DFT results

[DFT-r2SCAN] Mo2RhNi (space group Pmmn): reflectance R at λ = 589 nm = 61.60 %, index of refraction n for 589 nm light = 4.313, k at 589 nm = 4.086, index of refraction n for 193 nm light = 1.023, k at 193 nm = 2.732
[rSCAN] intermetallic W₄Ir₂PtAg (space group Pmm2) (remark: doubtful: it includes the strain energy of another functional's geometry): ΔE_f = -0.02 eV/atom